DFT results

The (1 1 0) surface of InRh4Mg5 (P4/mmm, #123) (8.8-Å-thick slab) was studied in r2SCAN meta-GGA, where its D(E) averaged from about 0.2 eV below to about 0.2 eV above EF equals 0.536 states/eV per atom. Within r2SCAN meta-GGA, Mg4Cu2Zn (R-3m) is found to have a D(E) averaged from about 0.2 eV below to about 0.2 eV above EF of 0.282 states/eV per atom. A (010) thin film of IrTe5 (with a thickness of about 8 Å) was studied in DFT (PBEsol), where its D(E) averaged from about 0.2 eV below to about 0.2 eV above EF equals 0.620 states/eV per atom. Within DFT-LDA, the (10-10) surface of Cu4Pd7Ti (P-3m1, #164) (7.4-Å-thick slab) is found to have a D(E) averaged from about 0.2 eV below to about 0.2 eV above EF of 0.546 states/eV per atom. Within HSE06 hybrid DFT, the (1 0 0) surface of Ta2Zr3C5 (C2/m, #12) (18.7-Å-thick slab) is found to have a D(E) averaged from about 0.2 eV below to about 0.2 eV above EF of 0.268 states/eV per atom. Within MS-PBEl, Al2ZnNi2 (P-3m1, #164) is found to have a D(E) averaged from about 0.2 eV below to about 0.2 eV above EF of 0.414 states/eV per atom. Within rMS-RPBEl, the (1 1 0) surface of InLa8Mg2 (C2/m, #12) (10.4-Å-thick slab) is found to have a D(E) averaged from about 0.2 eV below to about 0.2 eV above EF of 1.387 states/eV per atom. The (1 1 0) surface of AlCoRuTi (F-43m, #216) (6.3-Å-thick slab) was studied in DFT (PBEsol), where its D(E) averaged from about 0.2 eV below to about 0.2 eV above EF equals 0.780 states/eV per atom. Within N12, a (001) film of ZrGa2Al3 (about 12 Å thick (on the ordered crystal's own axes)) is found to have a D(E) averaged from about 0.2 eV below to about 0.2 eV above EF of 0.354 states/eV per atom. The (1 1 0) surface of ZrHf2Mg (P4mm, #99) (6.6-Å-thick slab) was studied in HSE06 hybrid DFT, where its D(E) averaged from about 0.2 eV below to about 0.2 eV above EF equals 0.844 states/eV per atom. Within vdW-DF2, Au2Nb3 (I4/mmm, #139) is found to have a D(E) averaged from about 0.2 eV below to about 0.2 eV above EF of 0.729 states/eV per atom. Within DFT (PBEsol), the (10-10) surface of Ni2RhTe6 (P-31m, #162) (17.5-Å-thick slab) is found to have a D(E) averaged from about 0.2 eV below to about 0.2 eV above EF of 0.525 states/eV per atom. Within r2SCAN meta-GGA, a (010) thin film of AlAg5La6 (around 8 Å thick, {110} surface in the parent cubic setting) is found to have a D(E) averaged from about 0.2 eV below to about 0.2 eV above EF of 0.968 states/eV per atom. Within HSE06 hybrid DFT, Sn2Se3 (R-3c, #167) is found to have a D(E) averaged from about 0.2 eV below to about 0.2 eV above EF of 0.407 states/eV per atom. Within r2SCAN meta-GGA, the (1 1 0) surface of InZnY2 (P4/mmm, #123) (10.1-Å-thick slab) is found to have a D(E) averaged from about 0.2 eV below to about 0.2 eV above EF of 0.878 states/eV per atom. Within rev-vdW-DF2, the (0 1 0) surface of Sn2Al2GaRhSc3 (Amm2, #38) (6.0-Å-thick slab) (remark: doubtful) is found to have a D(E) averaged from about 0.2 eV below to about 0.2 eV above EF of 0.664 states/eV per atom. The (1 1 0) surface of GaNi8Pt2 (C2/m, #12) (3.5-Å-thick slab) was studied in HISS, where its D(E) averaged from about 0.2 eV below to about 0.2 eV above EF equals 0.237 states/eV per atom, its spin polarisation near the Fermi level equals 0.11 % and its highest spin magnetic moment among all atomic sites equals 1.006 μ_B. Within DFT (PBEsol), the (11-20) surface of TiHf2NbC4 (R3m) (8.0 Å film) is found to have a D(E) averaged from about 0.2 eV below to about 0.2 eV above EF of 0.332 states/eV per atom. A (11-20) thin film of CuYP (~8 Å thick, indexed on the ordered crystal's axes, outermost Cu replaced by Co) was studied in DFT (PBEsol), where its D(E) averaged from about 0.2 eV below to about 0.2 eV above EF equals 0.569 states/eV per atom, its spin polarisation near the Fermi level equals -18.07 % and its highest spin magnetic moment among all atomic sites equals 0.198 μ_B. A (110) thin film of LaSb (~15 Å thick, outermost La replaced by Lu) was studied in PBEsol+SOC, where its D(E) averaged from about 0.2 eV below to about 0.2 eV above EF equals 0.573 states/eV per atom. Within BEEF-vdW, a (010) thin film of Ga2Nb3Ti (~13 Å thick, indexed on the ordered crystal's axes, outermost Ga replaced by Al) is found to have a D(E) averaged from about 0.2 eV below to about 0.2 eV above EF of 1.000 states/eV per atom. MoCrAs2 (Pmc21, #26) was studied in HSE06 hybrid DFT, where its D(E) averaged from about 0.2 eV below to about 0.2 eV above EF equals 0.408 states/eV per atom. Within HSEsol+SOC, the (1 1 0) surface of CuY2Ca (P4/mmm, #123) (12.4-Å-thick slab) is found to have a D(E) averaged from about 0.2 eV below to about 0.2 eV above EF of 0.706 states/eV per atom. PtCo2Ir (R-3m, #166) was studied in SOGGA, where its D(E) averaged from about 0.2 eV below to about 0.2 eV above EF equals 1.434 states/eV per atom, its Fermi-surface average of vF equals 3.014 10⁵ m/s, its spin polarisation near the Fermi level equals -21.81 % and its highest spin magnetic moment among all atomic sites equals 1.796 μ_B.